Computed values

amorphous mixed oxide of indium, gallium and zinc in the atomic proportions 5:1:6, Zn atom (neighbours O at 1.84, 1.87 and 1.93 Å; nearest metal Zn at 3.01 Å; 2.29 Å from the defect) at an O vacancy (charge +2; the missing O was bonded to 4 Zn; nearest metals Zn at 2.0 Å, Zn at 2.1 Å, Zn at 2.1 Å, Zn at 2.3 Å and Ga at 3.3 Å)
functional: LAK ΔSCF on r2SCAN geometries
remark: not checked against measurements; a learned potential made the glass; without the cell's charged background, about 0.2 eV higher per unit of positive charge
EB(Zn 2p) − ⟨EB(Zn 2p, defect-free film)⟩: 0.98 eV

OSG (SiCOH) with one methyl group per three Si atoms (modeled as Si30C10O55H30), reaction Si-CH3 + CH3OH → Si-OCH3 + CH4 of one molecule with one Si-CH3 bond, scissile bond of 1.83 Å chosen to give a low-energy product, attacked Si center bearing 3 O and 1 C, departing C bearing 3 H and 1 Si, angled 110°, 111° and 112° from that bond
functional: r2SCAN on r2SCAN+rVV10 geometries
remark: barely checked against measurements; the glass is a bond-switching model; probably about 0.2 eV too low, to judge by coupled cluster on molecules
reaction barrier measured from the free molecule and the empty glass: 2.13 eV
activation energy relative to the molecule's lowest-energy state next to the bond: 2.29 eV

Ni(EtCp)2 adsorbed on Ni/Si-terminated NiSi(111) precovered with 7.8 Ni per nm², supercell area of 1.54 nm²
functional: rev-vdW-DF2
remark: this method missed its lab check on clean surfaces; an adsorbate's ring lies on the surface, and has nearly left its metal
adsorption energy E_ads (negative = bound): -2.68 eV

antipolar Pbca phase of ZrO2 with 12.5% Ce substitution on the cation sublattice, polar-phase (111) in-plane lattice, ε∥ = 0%, this phase in its lowest-energy epitaxial orientation, single quasirandom Zr28Ce4O64 supercell
functional: DFT (r2SCAN)
remark: not checked against measurements
energy relative to the polar o-phase (Pca2_1) film: 0.4 meV per formula unit

bare Co(0001), Cl atom (in Cl3OW; bonded to W, and to 2 Co of the surface) of reacted WOCl4 (split into Cl3OW (on Co) and Cl (on Co)), coverage 1.19 per nm²
functional: PBEsol ΔSCF on r2SCAN+rVV10 geometries
remark: not checked against measurements; other products may be lower
ΔBE(Cl 2p3/2) vs. Cl bonded to W in WOCl4(g) (adsorbate-free surface work function Φ added): -1.95 eV

gaseous ScH(OiPr)2⁺, doublet, rearranged, cation of: hydridodiisopropoxoscandium
functional: ωB97X-D3(BJ)
zero-point vibrational energy: 5.686 eV

elementary step CH2C(C)CH2* → CH2C(C)CH* + H* on the Al/Cu-terminated η2-CuAl(001) surface, with cell axes ordered b < c < a
functional: RPBE//rev-vdW-DF2
ETS − EIS, with the adsorbed reactant as initial state: 2.04 eV

wurtzite AlN co-doped with Zn (16.7% of cation sites) and Zr (16.7% of cation sites), (0001) film, -3% biaxial strain, one Al32Zn8Zr8N48 SQS, lowest-barrier unconstrained switching path found, 48 f.u.
functional: DFT (LDA)
remark: not checked against measurements
ferroelectric switching energy barrier: 64.4 meV per formula unit

oxygen interstitial (O_i) in amorphous In-Zn oxide with In:Zn = 1:1, at a site where it rests at charge 0 as a peroxide ion, with O bonded to In at 2.19 Å, In at 2.23 Å, In at 2.30 Å, and O bonded to Zn at 1.99 Å, In at 2.27 Å
functional: DFT (r2SCAN)
remark: a learned potential made the glass; not checked against measurements, and a related check on crystals missed; a single hole may be bound too weakly; one site in one model; includes a lasting rearrangement of the glass
effective electron–electron correlation energy U: 0.01 eV

CH3C* → CH2C* + H* on the Al-terminated D0₂₃ ZrAl3(110) surface
functional: r2SCAN+rVV10//rev-vdW-DF2
remark: the same calculation in rev-vdW-DF2 missed its lab check
ETS − EIS, with the adsorbed reactant as initial state: 0.69 eV

beta-Si3N4 (space group P63/m), Ge on Si's site next to a vacancy of N, charge +3, on the N site with 3 Si at 1.73 Å, atom: N with 1 Ge at 1.75 Å and 2 Si at 1.76 Å, 1.8 Å from the defect
functional: r2SCAN ΔSCF
remark: such values missed their lab check
N 1s binding energy shift with respect to the corresponding site in the pristine bulk: 2.14 eV
N 1s core-level binding energy shift relative to the average over N sites in the perfect crystal: 2.25 eV
initial-state N 1s binding-energy shift with respect to the corresponding site in the pristine crystal: 2.49 eV
ΔEB(N 1s) due to final-state effects (vs. the same site in the pristine host): -0.35 eV

α-AlF3(01-12) at its sixfold-coordinated site, reaction Al* + 3 F* + 2 Ga(NMe2)3(g) → Al vacancy + AlF(NMe2)2(g) + 2 GaF(NMe2)2(g) at a top Al atom (originally bonded to 6 F), 1.92 nm² supercell
functional: r2SCAN+rVV10
remark: this method missed its lab check on which materials etch
energy of the overall reaction per atom removed: 6.30 eV

a-LaAlO3, reaction Al-O + H2O → Al-OH + H-O of one molecule with one Al-O bond, at a 1.78 Å scissile bond chosen as representative, where the attacked aluminum has 4 O ligands and the leaving oxygen binds 2 Al and 1 La at 114° and 122° to the bond
functional: transition-state theory on r2SCAN+rVV10
remark: not checked against measurements; a learned potential made the glass; other bonds change too; may be several orders of magnitude too high; the search is unsure in glasses with a metal; includes the molecule's move from another atom, where it may react more easily; no tunnelling or back reaction
log₁₀ k (k in s⁻¹, from the reactant complex, 25 °C): -12.0

product complex of the gas-phase silylation TaH3Cp2 + SiH4 → TaH3(SiH3)Cp + CpH, multiplicity: singlet
functional: ωB97M-V//ωB97X-D3(BJ)
remark: not checked against measurements
H − H(separated reactants) at 298 K: 67.1 kJ mol⁻¹

cubic In2O3, pair made of a carbon substitutional on oxygen and a tungsten substitutional on indium (C_O–W_In), charge +3, on the In site with 6 O at 2.13 to 2.23 Å, atom: W with 1 C at 1.90 Å and 5 O at 1.95 to 2.04 Å, part of the defect
functional: r2SCAN ΔSCF
remark: such values missed their lab check, which had only other elements
W 4f BE shift referenced to the tungsten-on-indium defect with charge +3: -1.31 eV
initial-state W 4f binding-energy shift with respect to the W_In defect with charge +3: -1.18 eV
final-state relaxation contribution to the W 4f BE shift (reference: W on the In sublattice at charge +3): -0.13 eV

ferroelectric Pca2_1 ZrO2(001) film sandwiched between Ti-terminated TiN(111) electrodes under short-circuit conditions, 8 cation planes thick, rock-salt TiN strained to fit the film, abrupt single-domain model, polarization counted from cubic fluorite, with 1/2 O added and 1/2 H added for each outermost cation at its top interface, at the top electrode
functional: r2SCAN+rVV10
remark: this method missed its lab check; a band edge is near the Fermi level in r2SCAN+rVV10, so carriers may spill into the film; electrons in the film probably pin an interface's barrier; includes any change in the interface's bonding
change in electron Schottky barrier height on polarization reversal (P away from minus toward the electrode): 0.13 eV

adsorbed CoCl2 reacting with adsorbed Si to give adsorbed CoCl plus adsorbed SiCl on the Si-terminated (111) surface of CoSi2 precovered with 16.1 Si per nm², supercell area of 1.12 nm²
functional: rev-vdW-DF2
remark: this method missed its lab check on clean surfaces' barriers; the barrier may be too low, as DFT didn't follow the whole path; DFT didn't follow the whole path
transition-state energy relative to the separately adsorbed products: 0.32 eV

pristine (10-10) surface of wurtzite ZnO, ordered monolayer of the alcohol C10H5F17O (R-OH → RO* + H*, R = 1H,1H,2H,2H-perfluorodecyl, H* on a surface anion), grafting density 2.98 molecules/nm², 1 per simulation cell
functional: BEEF-vdW on rev-vdW-DF2 geometries
remark: not checked against measurements; protons moved, so the layer isn't quite the equation's product
per-molecule reaction energy ΔEr (from the uncoated surface and gaseous reactant, ΔEr < 0 favorable): -1.96 eV

aqueous [Ir(C3H4N2)(H2O)5]³⁺, octahedral, singlet, ligand bound by 1 ring N, protonated at ring N; ligand, in any protonation state: pyrazole
functional: ωB97M-V/SMD//B3LYP-D4 with no outer waters
IAO partial charge of Ir: 1.37 e
intrinsic atomic orbital charge on the pyrazole ligand: 0.35 e
mean q_IAO per H₂O ligand: 0.26 e
max q_IAO(H): 0.459 e

amorphous SiO2 surface bearing 4.1 OH per square nanometre, etch step (*O)2Si(OH)2 + HF(g) + H2O(g) → (*O)SiF(OH)2 + *OH + H2O(g) (HF breaking the Si-O back bond, with H2O as the proton's relay), site with one Si atom initially bonded to four O atoms (1.60, 1.63, 1.64, 1.64 Å), 1.45 nm² surface cell
functional: ωB97M-V//r2SCAN+rVV10
remark: not checked against measurements; one patch of a glass that a learned potential made; one site of one small amorphous model; the surface is metastable, as it has a lower form
coadsorption energy of the two molecules before reaction (negative = bound): -1.28 eV
ΔE_rxn (separated reactants → separated products): -0.53 eV
energy of reaction at the most favorable site found, from isolated reactants to desorbed products: -0.76 eV
energy of the adsorbed product state with respect to the separated reactants: -1.14 eV

initially bare W(110), then modified (added H: 21.2 per nm²), recoil ejection of H from the surface, kick along the outward normal to the H atom, which has 2 H-W bonds to the surface and is outermost, 0.85 nm² cell at 0 K
functional: r2SCAN molecular dynamics
remark: this method missed its lab check on differences between elements' cohesive energies; from the kinematics of one elastic head-on hit from behind, so not a sputtering threshold
E_min for He ions to deliver the threshold recoil: 4.52 eV
E_min for Ne ions to deliver the threshold recoil: 16.0 eV
E_min for Ar ions to deliver the threshold recoil: 30.3 eV
E_min for Kr ions to deliver the threshold recoil: 61.9 eV
E_min for Xe ions to deliver the threshold recoil: 96.1 eV
minimum incident electron energy to transfer the threshold recoil energy: 1.34 keV

the gas-phase dissociative ionization e⁻ + ZnMe(SMe) → ZnMe + SMe⁺ (rearranged) + 2 e⁻
functional: r2SCAN-D4//ωB97X-D3(BJ)
remark: not checked against measurements
reaction threshold energy from thermochemistry at 0 K: 11.28 eV

(1-102) face of alpha-phase Al2O3, hydroxylated to 4.1 terminally bound and 4.1 bridge-bonded OH per nm², Br atom (bonded to Al of the surface; accepting an H bond from O) of reacted HBr (split into Br (on Al) and H (on O)), surface coverage 0.82 nm⁻²
functional: r2SCAN+rVV10
remark: other products may be lower
adsorbate–surface Br–Al bond length: 2.44 Å
acceptor···H separation in the H bond accepted from O–H: 2.22 Å
height h above the top non-H atom of the adsorbate-free slab: 0.7 Å

gas-phase conversion of Al(CH3)2Cl to Al(CH3CH2O)(CH3)Cl via protonolysis by CH3CH2OH with release of CH4
functional: PW6B95-D3(BJ)//ωB97X-D3(BJ)
enthalpy of reaction at 298 K: -142.4 kJ mol⁻¹

(NH2 + H)/AlN(10-10) at a coverage of one NH2 on each surface Al and one H on each surface N, reaction N-AlEt2* + NH2 → N-AlEt(CH2CH2)* + NH3 (hydrogen abstraction by a radical; following N-H* + AlEt3 → N-AlEt2* + C2H6; the grafted Al is bonded to one N and one NH2 of the surface), cell area 0.93 nm²
functional: rev-vdW-DF2//r2SCAN+rVV10
remark: not checked against measurements; no other adsorption site was searched
adsorption energy prior to reaction (negative values indicate binding): -0.42 eV

amorphous mixed oxide of indium, gallium and zinc in the atomic proportions 1:1:2, O atom (bonded to 3 In and 1 Zn; 3.14 Å from the defect) at interstitial H (charge -1; as H on metal; nearest metals Ga at 1.7 Å, Zn at 2.2 Å, In at 2.2 Å, Zn at 2.8 Å and In at 3.1 Å)
functional: HSE06 on r2SCAN geometries
remark: such values missed their lab check; a learned potential made the glass; usually not the lowest form at this charge
¹⁷O C_Q: 0.88 MHz

adsorbate-free TiN(100), ordered monolayer of the thiol C6HF5S (R-SH → RS* + ½ H2, R = pentafluorophenyl), grafting density 3.2 molecules/nm², 2 per simulation cell
functional: rev-vdW-DF2
remark: not checked against measurements
per-molecule reaction energy ΔEr (from the uncoated surface and gaseous reactant, ΔEr < 0 favorable): -1.64 eV
ΔE_rxn per unit area (vs uncoated surface + gas, negative if exothermic): -5.2 eV/nm²
φ (uncoated substrate): 3.18 eV

baddeleyite-type HfO2, osmium substitutional on hafnium (Os_Hf), charge -1, spin 1/2, about C1 symmetry, nucleus: O with 3 Hf at 2.12 to 2.26 Å and 1 Os at 2.18 Å, 2.18 Å from the atom with the most spin
functional: r2SCAN on HSE06 geometries
¹⁷O nuclear quadrupole coupling e²Qq/h: -2.49 MHz
net spin within the atom's Voronoi cell: 0.022 electrons

monoclinic (P21/c) HfO2 where Al occupies 3.12% of the cation sites and H occupies 1.56% of the anion sites, relaxed lattice parameters and positions (zero stress), one Hf31AlO63H SQS, no configurational averaging
functional: r2SCAN+rVV10
density ρ: 9.972 g cm⁻³
effective infrared-active mode frequency: 353 cm⁻¹

amorphous Ga-Zn-O with Ga:Zn = 1:2, O atom (bonded to 1 Ga and 3 Zn at 1.82 to 2.40 Å), quenched, defect-free, sample ID 4
functional: DFT (r2SCAN)
remark: such values missed their lab check; a learned potential made the glass
¹⁷O C_Q: 4.39 MHz
quadrupole asymmetry parameter η: 0.13

amorphous Ga2O3, O atom (bonded to 3 Ga; 3.23 Å from the defect) (the higher in coupling of 2 such) at interstitial H (charge -1; as a hydroxyl; nearest metals Ga at 2.4 Å, Ga at 2.6 Å, Ga at 2.6 Å, Ga at 2.7 Å and Ga at 2.8 Å)
functional: DFT (r2SCAN)
remark: such values missed their lab check; a learned potential made the glass; metals trap two of the electrons; includes a lasting rearrangement of the glass
¹⁷O C_Q: 6.62 MHz
quadrupole asymmetry parameter η: 0.76

O vacancy with 2 H atoms added near the interface between orthorhombic Hf0.5Zr0.5O2(100) and amorphous SiO2, in o-Hf0.5Zr0.5O2, 1.8 Å away from interface 1
functional: HISS
remark: one site in one model; the passivant doesn't stay bonded at the defect; the defect moves or rebonds away from this site; the same calculation in HSE06 missed its lab check
thermodynamic transition level (+4/0) with respect to the valence band maximum of orthorhombic Hf0.5Zr0.5O2: 4.21 eV